When an O atom (bonded to 1 In and 2 Ga at 1.81 to 2.13 Å) in amorphous InGaZnO4 (cooled at 270 K/ps) (defect-free, quenched sample 4) is calculated with LAK on r²SCAN geometries (remark: such values missed their lab check; a learned potential made the glass), the quadrupole coupling C_Q of ¹⁷O is 4.14 MHz.
When the reaction As (adatom) + Sb (top layer) → As (top layer) + Sb (adatom) (an adatom's exchange into the top layer) on clean (110) face of GaSb (1.58 nm² surface cell) is calculated with transition-state theory on RPBE//r²SCAN+rVV10 (remark: not checked against measurements; a lower path may exist), the log10 of the rate constant of crossing the barrier in s⁻¹ (400 °C) is 7.6, the log10 of the rate constant of crossing the barrier in s⁻¹ (550 °C) is 8.4 and the log10 of the rate constant of crossing the barrier in s⁻¹ (700 °C) is 9.0.